Task: estimate the LAK + Landauer transport result for the Σ7(321)[-111] symmetric tilt GB of CsCl-type RuAl with Al replacing Ru (with 3.0 solute atoms per square nanometre) (remark: the same calculation in r2SCAN missed its lab check on pure metals' clean boundaries; may not be converged).
Answer: excess specific resistance relative to the clean boundary 0.39 fΩ m², AR 1.57 fΩ m², mean electron reflection probability 68.1 % and Landauer–Büttiker conductance per unit area 0.4346 ×10¹⁵ S/m²

Q: What does r2SCAN + Landauer transport give for L12 Al₃Sc Σ5 (310)[001] STGB containing Ti substituted for Sc (with 0.95 solute atoms per square nanometre) (remark: this method missed its lab check on pure metals' clean boundaries; may not be converged)?
A: The excess specific resistance relative to the clean boundary is -0.040 fΩ m², the AR is 1.75 fΩ m², the mean electron reflection probability is 50.4 % and the Landauer–Büttiker conductance per unit area is 0.2872 ×10¹⁵ S/m².

Q: What does PBEsol + Landauer transport give for zinc impurity at the Σ5 (210)[001] symmetric tilt boundary in fcc copper (solute in place of Cu, solute density per area 7.0 nm⁻²) (remark: the same calculation in r2SCAN missed its lab check on pure metals' clean boundaries; may not be converged)?
A: The excess specific resistance relative to the clean boundary is -0.005 fΩ m², the AR is 0.134 fΩ m², the mean electron reflection probability is 13.4 % and the Landauer–Büttiker conductance per unit area is 1.004 ×10¹⁵ S/m².

Q: What does LAK + Landauer transport give for the fcc Rh Σ11 (113)[1-10] symmetric tilt GB with Cu at the boundary (solute in place of Rh, solute density per area 1.19 nm⁻²) (remark: the same calculation in r2SCAN missed its lab check on pure metals' clean boundaries; may not be converged)?
A: The excess specific resistance relative to the clean boundary is 0.036 fΩ m², the AR is 0.222 fΩ m², the mean electron reflection probability is 34.6 % and the Landauer–Büttiker conductance per unit area is 1.556 ×10¹⁵ S/m².

Task: estimate the LAK + Landauer transport result for Si substituting for Co at the Σ5 (310)[001] symmetric tilt grain boundary in fluorite CoSi2 (1.12 solute atoms per nm²) (remark: the same calculation in r2SCAN missed its lab check on pure metals' clean boundaries; a lower structure may exist; may not be converged).
Answer: excess specific resistance relative to the clean boundary 0.36 fΩ m², AR 2.84 fΩ m², mean electron reflection probability 69.1 % and Landauer–Büttiker conductance per unit area 0.2434 ×10¹⁵ S/m²

Q: What does r2SCAN + Landauer transport give for Ti at the symmetric tilt GB in hcp Ru with boundary plane (11-22) and tilt axis [1-100] (solute in place of Ru, solute density per area 1.06 nm⁻²) (remark: this method missed its lab check on pure metals' clean boundaries; may not be converged)?
A: The excess specific resistance relative to the clean boundary is 0.069 fΩ m², the AR is 0.461 fΩ m², the mean electron reflection probability is 43.7 % and the Landauer–Büttiker conductance per unit area is 0.9467 ×10¹⁵ S/m².

Task: estimate the LAK + Landauer transport result for H at the asymmetric 52.2° grain boundary (3 -4 0)/(2 -11 10) (Σ75) in bcc Mo (lowest arrangement found, 1.34 solute atoms per nm²) (remark: the same calculation in r2SCAN missed its lab check on pure metals' clean boundaries).
Answer: excess specific resistance relative to the clean boundary 0.012 fΩ m², AR 1.01 fΩ m², mean probability of electron backscattering into the (3 -4 0) grain for incidence from that grain 53.8 %, mean probability of electron backscattering into the (2 -11 10) grain for incidence from that grain 53.1 % and Landauer–Büttiker conductance per unit area 0.5289 ×10¹⁵ S/m²

Q: What does LAK + Landauer transport give for θ-CuAl₂ (101)[010] STGB containing Ta substituted for Al (with 1.08 solute atoms per square nanometre) (remark: the same calculation in r2SCAN missed its lab check on pure metals' clean boundaries; a lower structure of the clean boundary exists; may not be converged)?
A: The excess specific resistance relative to the clean boundary is 0.163 fΩ m², the AR is 0.840 fΩ m², the mean electron reflection probability is 44.6 % and the Landauer–Büttiker conductance per unit area is 0.5306 ×10¹⁵ S/m².

Q: What does PBEsol + Landauer transport give for substitutional Zn on Ni sites at the Σ3 (112)[1-10] STGB in CsCl-structured NiAl (with 4.98 solute atoms per square nanometre) (remark: the same calculation in r2SCAN missed its lab check on pure metals' clean boundaries; may not be converged)?
A: The excess specific resistance relative to the clean boundary is 0.089 fΩ m², the AR is 0.369 fΩ m², the mean electron reflection probability is 28.0 % and the Landauer–Büttiker conductance per unit area is 0.7571 ×10¹⁵ S/m².

Q: What does PBEsol + Landauer transport give for the fcc Ir Σ11 (113)[1-10] symmetric tilt GB with Ag at the boundary (solute in place of Ir, solute density per area 1.17 nm⁻²) (remark: the same calculation in r2SCAN missed its lab check on pure metals' clean boundaries; may not be converged)?
A: The excess specific resistance relative to the clean boundary is 0.065 fΩ m², the AR is 0.344 fΩ m², the mean electron reflection probability is 41.4 % and the Landauer–Büttiker conductance per unit area is 1.203 ×10¹⁵ S/m².

Task: estimate the LAK + Landauer transport result for boron incorporated interstitially at the boundary between (011) twins in the C54 phase of TiSi₂ (3.53 at./nm² of solute, a < b < c) (remark: the same calculation in r2SCAN missed its lab check on pure metals' clean boundaries; may not be converged).
Answer: excess specific resistance relative to the clean boundary 1.12 fΩ m², AR 1.94 fΩ m², mean electron reflection probability 54.4 % and Landauer–Büttiker conductance per unit area 0.2807 ×10¹⁵ S/m²

Q: What does r2SCAN + Landauer transport give for Ni on the Si site at the (110) twin boundary in MnP-type NiSi (with 2.94 solute atoms per square nanometre) (remark: this method missed its lab check on pure metals' clean boundaries; may not be converged)?
A: The excess specific resistance relative to the clean boundary is 0.39 fΩ m², the AR is 1.56 fΩ m², the mean electron reflection probability is 48.5 % and the Landauer–Büttiker conductance per unit area is 0.3113 ×10¹⁵ S/m².

Q: What does LAK + Landauer transport give for the O impurity in a Σ7 [-111](321) symmetric tilt boundary of BCC W (interstitial dopant, areal concentration 2.66×10¹⁸ m⁻²) (remark: the same calculation in r2SCAN missed its lab check on pure metals' clean boundaries; may not be converged)?
A: The excess specific resistance relative to the clean boundary is 0.6 fΩ m², the AR is 1.97 fΩ m², the mean electron reflection probability is 58.8 % and the Landauer–Büttiker conductance per unit area is 0.2985 ×10¹⁵ S/m².